First-principles data

Q: What does r²SCAN give for Al substituting for Ge in Fe13Ge3 [Pm-3m] (1 in 6)?
A: The energy of substitution is -0.62 eV.

Q: What does GGA-PBEsol give for Zn substituting for Cu in RbCuTe<sub>3</sub> [C2/c] (1 in 6)?
A: The energy of substitution is -0.34 eV.

Q: What does PET-MAD-S 1.6 (machine-learned potential) give for Ge substituting for Pt in L12 TiPt3 [Pm-3m] (1 in 24)?
A: The energy of substitution is 1.35 eV.

Task: estimate the r²SCAN+SOC result for N substituting for B in YRh<sub>3</sub>B<sub>2</sub> [P6/mmm] (1 in 12).
Answer: energy of substitution 2.34 eV

Task: estimate the vdW-DF2 result for Pb substituting for Bi (site 2 of 2) in Ag<sub>2</sub>Bi<sub>2</sub>O<sub>2</sub>SSe [P4mm] (1 in 8) (remark: doubtful: it includes the strain energy of another functional's geometry).
Answer: energy of substitution -0.03 eV

Task: estimate the GGA-PBEsol result for F substituting for N (site 2 of 2) in Hf<sub>4</sub>ZnN<sub>3</sub> [P6<sub>3</sub>/mmc] (1 in 18).
Answer: energy of substitution 1.48 eV

Q: What does PET-OMat-S (machine-learned potential) give for Cd substituting for Cu in Cu2Al3 [P-3m1] (1 in 12)?
A: The energy of substitution is 1.88 eV.

Task: estimate the GGA-PBEsol result for Ag substituting for Zn (site 2 of 2) in CdHgZn<sub>2</sub>Te<sub>4</sub> [R3m] (1 in 8).
Answer: energy of substitution 0.95 eV

Task: estimate the HSE result for Te substituting for Cd in chalcopyrite CdSnAs2 [I-42d] (1 in 8) (remark: doubtful: it includes the strain energy of another functional's geometry).
Answer: energy of substitution 2.27 eV

Task: estimate the AM05 result for Na substituting for Nb in LiNbO2 [P63/mmc] (1 in 8) (remark: doubtful: it includes the strain energy of another functional's geometry).
Answer: energy of substitution 3.54 eV

Q: What does HSE give for Li substituting for Na (site 4 of 4) in Na<sub>4</sub>MgGe<sub>2</sub>Se<sub>6</sub> [C2] (1 in 8) (remark: doubtful: it includes the strain energy of another functional's geometry)?
A: The energy of substitution is 0.08 eV.

Q: What does GGA-PBEsol give for Pb substituting for Sn (site 2 of 2) in MgSn4Te5 [C2/m] (1 in 12)?
A: The energy of substitution is -0.16 eV.

Task: estimate the HSE result for Na substituting for Ca in CaHfPd<sub>6</sub> [P4/mmm] (1 in 4).
Answer: energy of substitution 2.14 eV

Task: estimate the PET-OMat-S (machine-learned potential) result for Ga substituting for Al (next to 6 Al and 6 Nb) in Nb<sub>3</sub>Al<sub>5</sub> [P4/mmm] (1 in 20).
Answer: energy of substitution 0.14 eV

Task: estimate the MACE-MPA-0 (machine-learned potential) result for P substituting for N in Ba<sub>2</sub>RhAgN [P4/mmm] (1 in 6).
Answer: energy of substitution -0.93 eV

Q: What does r²SCAN+SOC give for Al substituting for Mg (site 1 of 2) in Mg<sub>2</sub>La [P6<sub>3</sub>/mmc] (1 in 24) (remark: doubtful: it includes the strain energy of another functional's geometry)?
A: The energy of substitution is -0.44 eV.

Task: estimate the HSE result for S substituting for P (4-fold site) in Y<sub>2</sub>Ir<sub>4</sub>CuP<sub>3</sub> [P-4m2] (1 in 12) (remark: doubtful: it includes the strain energy of another functional's geometry).
Answer: energy of substitution 1.09 eV

Q: What does MACE-MPA-0 (machine-learned potential) give for Na substituting for In in CuAu-ordered CuInS2 [P-4m2] (1 in 8)?
A: The energy of substitution is -0.09 eV.

Q: What does r²SCAN+rVV10 give for Pb substituting for In (next to 2 P and 2 Te) in AgIn3P2Te2 [P-4m2] (1 in 12)?
A: The energy of substitution is 1.30 eV.

Task: estimate the HSE result for Cu substituting for Zn in ordered Hg<sub>0.6</sub>Zn<sub>0.4</sub>Te [Cm] (1 in 6).
Answer: energy of substitution 1.29 eV

Task: estimate the optB86b-vdW result for Pb substituting for Ge in L12 Ni<sub>3</sub>Ge (1 in 8) (remark: doubtful: it includes the strain energy of another functional's geometry).
Answer: energy of substitution 2.04 eV

Q: What does PET-MAD-S 1.6+D3(BJ) (machine-learned potential) give for Rh substituting for Al in delafossite silver aluminate [R-3m] (1 in 13)?
A: The energy of substitution is 6.06 eV.

Q: What does r²SCAN+rVV10 give for Cl substituting for S in Al2SSe2 [I41md] (1 in 6)?
A: The energy of substitution is 1.55 eV.

Q: What does r²SCAN+rVV10 give for Cu substituting for Ni in Ru2PtNiAl4 [P4/mmm] (1 in 4) (remark: doubtful)?
A: The energy of substitution is 0.65 eV.